DFT results

Q: What does DFT (r2SCAN) give for a Zn atom (neighbours O at 1.93, 1.94, 2.04 and 2.08 Å; nearest metal Zn at 2.90 Å; 2.61 Å from the defect) at interstitial H (charge +1; as a hydroxyl; nearest metals Zn at 2.3 Å, Ga at 2.5 Å, Zn at 2.6 Å, Ga at 2.7 Å and Zn at 3.4 Å) in glassy InGaZnO$_{4}$ (remark: such values missed their lab check; a learned potential made the glass)?
A: The ⁶⁷Zn C_Q is -31.2 MHz and the quadrupolar asymmetry parameter η$_{Q}$ is 0.22.

Q: What does rev-vdW-DF2 on r2SCAN+rVV10 geometries give for the reaction Si-O + H2O → Si-OH + H-O of one molecule with one Si-O bond in regular-density glassy SiO$_{2}$ (structure created by bond switching) (at one 1.63 Å bond picked for a low transition state, with the attacked Si bonded to 4 O, and the leaving O to 2 Si at an angle of 130° to the bond) (remark: the same calculation in r2SCAN+rVV10 missed its lab check on reaction energies; the glass is a bond-switching model)?
A: The ΔE$_{rxn}$ (vs. free molecule + empty glass, negative = favourable) is -0.31 eV.

Task: estimate the r2SCAN ΔSCF on r2SCAN+rVV10 geometries result for a Si atom (bonded to 3 C and Cl) of intact adsorbed SiMe3Cl on fluorinated monoclinic HfO2(-111), with 18.3 F per nm² (coverage 0.76 per nm²) (remark: not checked against measurements; the surface is metastable, as it has a lower form; a bond of the surface opens).
Answer: ΔBE(Si 2p3/2) vs. Si bonded to 3 C and 1 Cl in Me3SiCl(g) 1.17 eV, initial-state part of the Si 2p3/2 shift (relative to Si bonded to 3 C and Cl in gaseous SiMe3Cl) 2.07 eV and final-state (screening) part of the Si 2p3/2 shift (relative to Si bonded to 3 C and Cl in gaseous SiMe3Cl) -0.90 eV

Q: What does transition-state theory on optB88-vdW//r2SCAN+rVV10 give for the reaction [C4H9S]* + Ta(NMe2)5 → NMe2* + [C4H9S]Ta(NMe2)4 (Ta(NMe2)5 = pentakis(dimethylamido)tantalum) at a full inhibitor layer of butanethiol (bound by BuSH → C4H9S* + ½ H2; 6.1 per nm²) on clean copper (111) surface (1.48 nm² cell, gas at 10 Pa) (remark: not checked against measurements; a surface atom is drawn up, over an unknown barrier; an inhibitor lifts off the surface, over an unknown barrier; from a constrained structure, not a true saddle; includes a rearrangement of the surface; the final products' energy is unknown; the top may be a constrained point on the way into the layer; with estimated vibrations)?
A: The log10 of the net rate per site in s⁻¹ at 150 °C, ignoring competing reactions is -25.0, the log10 of the net rate per site in s⁻¹ at 250 °C, ignoring competing reactions is -20.5 and the log10 of the net rate per site in s⁻¹ at 350 °C, ignoring competing reactions is -17.5.

Q: What does optB88-vdW//rev-vdW-DF2 give for CF3 adsorbed on Rh(211) (remark: the same calculation in rev-vdW-DF2 missed its lab check)?
A: The ΔE$_{f}$ (vs. HF(g), CH$_{4}$(g), H$_{2}$(g)) is 1.85 eV.

Q: What does r2SCAN+rVV10 give for a C atom (bonded to H, 2 C and Hf; one of 5 alike) of intact adsorbed HfCp(NMe2)3 on clean NiAl(110) surface (coverage 1.08 per nm²)?
A: The d(C–H) is 1.08 Å, the interatomic distance between bonded C atoms is 1.42 Å, the d(C–Hf) is 2.51 Å and the perpendicular height above the outermost heavy atom of the adsorbate-free substrate is 4.8 Å.

Task: estimate the r2SCAN+rVV10 on rescaled r2SCAN geometries result for the bound H–vacancy pair, with the vacancy on the Ni site, in cubic Ni$_{3}$Si (Pm-3m, cubic) (H next to 5 Ni, including the vacancy's formation, H taken from H2 gas, removed Ni referred to the pure element) (remark: not checked against measurements).
Answer: energy of solution ΔE$_{sol}$ (ZPE not included) 1.05 eV and solution energy E$_{sol}$ with r²SCAN ZPE 1.09 eV

Q: What does PBEsol on r2SCAN geometries give for one impact of a neutral 25 eV Ar atom on (100)-oriented Si slab with a 2×1 reconstruction and every dimer atom singly terminated by H (incident along the normal, on a line that passes 0.35 Å from H 1.4 Å above the top and 0.28 Å from Si at the top, slab at 0 K) (remark: not checked against measurements; a longer run might end differently; one trajectory, not a mean)?
A: The energy of the relaxed post-impact slab and all outgoing species at rest, relative to the initial slab plus the isolated projectile is 2.40 eV.

Q: What does ωB97X-D3(BJ) give for gaseous CrS2⁺ (quartet, rearranged, cation of: chromium disulfide)?
A: The Cr partial atomic charge (Hirshfeld) is 0.80 e, the Hirshfeld charge q(S) per atom is 0.10 e, the spin population (Hirshfeld) of the chromium atom is 4.09 and the unpaired spin population on each sulfur from Hirshfeld analysis is -0.55.

Task: estimate the r2SCAN+rVV10 result for the etch step (*N)2(*NH)SiF + H2O(g) → (*N)2SiF(OH)···*NH2 (H2O adding across the Si-N back bond (to *NH); biaxially strained by -2%) on β-Si3N4(0001) with 6.0 NH2 and 6.0 NH per nm² (1.44 nm² cell).
Answer: zero-point energy correction to the barrier relative to the adsorbed reactant -0.06 eV, transition-state ZPVE relative to that of the separated reactants 0.01 eV, ZPE correction to the reactant adsorption energy 0.07 eV and ZPE correction to ΔE$_{rxn}$ (product relative to separated reactants) 0.15 eV

Q: What does DD-RSH-CAM give for vanadium replacing In in hexagonal InN (remark: a further charge may be stable; this method missed its lab check)?
A: The highest thermodynamically stable charge state is 2 e and the lower end of the stable charge-state range is 0.00 e.

Task: estimate the DFT (r2SCAN) result for an O atom (bonded to 1 In and 3 Zn; 3.99 Å from the defect) at interstitial H (charge -1; as a hydroxyl; nearest metals Zn at 2.4 Å, Zn at 2.5 Å, Zn at 2.5 Å, Zn at 2.6 Å and Zn at 2.7 Å) in amorphous indium-zinc oxide (1:5 In:Zn) (remark: such values missed their lab check; a learned potential made the glass; metals trap two of the electrons, and in HSE06 such forms are almost never as stable as charge +1; includes a lasting rearrangement of the glass).
Answer: NQCC C_Q for ¹⁷O 1.92 MHz and quadrupolar asymmetry parameter η$_{Q}$ 0.75